Computed values

free pair of neutral neon and copper atoms, lowest-energy state found, with respect to the isolated atoms | scalar-relativistic CCSD(T) (remark: not checked against measurements) | energy relative to the separated atoms at R = 1 Å 43.83 eV | energy relative to the separated atoms at R = 1.1 Å 26.26 eV | energy relative to the separated atoms at R = 1.2 Å 15.83 eV | energy relative to the separated atoms at R = 1.3 Å 9.705 eV | energy relative to the separated atoms at R = 1.5 Å 3.700 eV | energy relative to the separated atoms at R = 1.6 Å 2.421 eV
free pair of neutral barium and lutetium atoms, lowest-energy state found, with respect to the isolated atoms | scalar-relativistic MP2 (remark: not checked against measurements) | energy relative to the separated atoms at R = 1.2 Å 131.1 eV | energy relative to the separated atoms at R = 1.3 Å 88.73 eV | energy relative to the separated atoms at R = 1.4 Å 60.26 eV | energy relative to the separated atoms at R = 1.5 Å 41.32 eV | energy relative to the separated atoms at R = 1.6 Å 28.61 eV | energy relative to the separated atoms at R = 1.8 Å 13.81 eV
free pair of neutral helium and technetium atoms, lowest-energy state found, with respect to the isolated atoms | scalar-relativistic MP2 (remark: not checked against measurements) | energy relative to the separated atoms at R = 2.2 Å 0.587 eV | energy relative to the separated atoms at R = 2.4 Å 0.393 eV | energy relative to the separated atoms at R = 2.6 Å 0.258 eV
free pair of neutral arsenic and yttrium atoms, lowest-energy state found, with respect to the isolated atoms | scalar-relativistic MP2 (remark: not checked against measurements) | energy relative to the separated atoms at R = 1.6 Å 12.66 eV | energy relative to the separated atoms at R = 1.8 Å 4.015 eV | energy relative to the separated atoms at R = 2 Å -0.580 eV | energy relative to the separated atoms at R = 2.2 Å -2.476 eV